First-principles data

Our DFT code (LDA, charged gate) run on H/Si2Ge1/H at a hole density of 2×10¹³ cm⁻² finished: electric-field-induced change in Eg = -84 meV
Our DFT code (LDA, rigid bands) run on H|Ge1Si1|H at −3% strain with 6×10¹² holes per cm² finished: electric-field-induced change in Eg = 53 meV
Our DFT code (LDA, rigid bands) run on CN|Si2|CN at +2% strain with 20×10¹² holes per cm² finished: electric-field-induced change in Eg = -8 meV, applied gate voltage = -6.40 V, capacitance-equivalent SiO₂ thickness = 1.74 nm
r²SCAN run on Br|Ge4Si2|Br at −3% strain with 12×10¹² electrons per cm² finished: electric-field-induced change in Eg = 193 meV, capacitance-equivalent SiO₂ thickness = 1.66 nm
Quantum ESPRESSO (PBE, charged gate) run on H|Ge1Si2|CN at +2% strain with 11.5×10¹² electrons per cm² finished: electric-field-induced change in Eg = 74 meV, applied gate voltage = 1.66 V, capacitance-equivalent SiO₂ thickness = 1.74 nm
r²SCAN run on F|Si3|CH3 at −1% strain with 17×10¹² holes per cm² finished: electric-field-induced change in Eg = 19 meV
Our DFT code (LDA, rigid bands) run on H/Ge2Si2/CN slab strained by +3% and hole-doped to 14.5×10¹² cm⁻² finished: electric-field-induced change in Eg = 19 meV
r²SCAN run on Br|Si2|Cl with 12×10¹² electrons per cm² finished: electric-field-induced change in Eg = 2 meV, capacitance-equivalent SiO₂ thickness = 1.43 nm